GGA-PBEsol gives Au4PbGe (I-4m2) an excess enthalpy over a mechanical mixture of Fd3̄m Au₂Pb and Fd3̄m Au₂Ge of -3.084 meV atom⁻¹.
r2SCAN meta-GGA predicts that tetragonal Au₈Pb₃Ge (P4̄m2) (remark: doubtful: the cell and its end members may not have kept one structure) has an excess enthalpy over a mechanical mixture of Fd3̄m Au₂Pb and Fd3̄m Au₂Ge of -4.111 meV atom⁻¹.